## bare Ru(0001), reaction [C5H7O2]* + HfCp2Cl2 → Cl* + [C5H7O2]Hf(C5H5)2Cl* (HfCp2Cl2 = dichlorobis(cyclopentadienyl)hafnium) at a full inhibitor layer of acetylacetone (enol) (bound by Hacac → C5H7O2* + ½ H2; 2.5 per nm²), less one molecule per cell,, 1.57 nm² cell
rev-vdW-DF2//r²SCAN+rVV10 results
remark: not checked against measurements
transition-state energy referenced to the reactants at infinite separation: -0.26 eV
activation barrier from the adsorbed state: 0.63 eV
reaction energy from the separated reactants to the adsorbed products: -1.07 eV

## amorphous Si$_3$N$_4$ with surface densities of 4.3 NH$_2$ and 4.3 NH per nm², reaction [C4H11O3Si]* + Ru(tmm)(CO)3 → [C4H11O3Si]Ru(tmm)(CO)2* + CO (Ru(tmm)(CO)3 = tricarbonyl(trimethylenemethane)ruthenium) at a full inhibitor layer of butyltrihydroxysilane (bound by Si(nBu)(OH)3 + NH2* → SiC4H11O3* + NH3; 3.4 per nm²), less one molecule per cell,, supercell area of 1.16 nm²
r²SCAN+rVV10 results
remark: not checked against measurements; its edge-sharing tetrahedra may be unusually reactive; one patch of a glass that a learned potential made; the reference layer relaxed to a lower form; the slab has a lower form
transition-state energy referenced to the reactants at infinite separation: 1.15 eV
activation barrier from the adsorbed state: 1.88 eV
reaction energy from the separated reactants to the adsorbed products: 0.87 eV
ΔE, separated reactants → separated products: 0.89 eV

## a-HfO$_2$ with an OH site density of 6.7 sites/nm², reaction O-H* + Hf(NMe2)4 → O-Hf(NMe2)3* + HNMe2 (Hf(NMe2)4 = tetrakis(dimethylamido)hafnium) at a full inhibitor layer of bis(dimethylamino)dimethylsilane (bound by SiMe2(NMe2)2 + H* → SiC4H12N* + C2H7N; 1.7 per nm²), supercell area of 1.19 nm²
optB88-vdW//r²SCAN+rVV10 results
remark: not checked against measurements; includes a rearrangement of the surface; one patch of a glass that a learned potential made; the top may be a constrained point on the way into the layer
transition-state energy referenced to the reactants at infinite separation: -0.04 eV
shift of the transition-state energy by the inhibitor, inhibited less uninhibited surface, each at its best site: 1.97 eV

## a-SiO$_2$ with an OH site density of 4.1 sites/nm², reaction [C2H2O2]H* + RuO4 → [C2H2O2]ORuO2(OH)* at a full inhibitor layer of acetic acid (bound by AcOH + OH* → C2H3O2* + H2O; 3.4 per nm²), supercell area of 1.45 nm²
HSE06-D3(BJ)//r²SCAN+rVV10 results
remark: not checked against measurements; one patch of a glass that a learned potential made; the slab has a lower form
transition-state energy referenced to the reactants at infinite separation: 0.92 eV
activation barrier from the adsorbed state: 1.50 eV
reaction energy from the separated reactants to the adsorbed products: -1.83 eV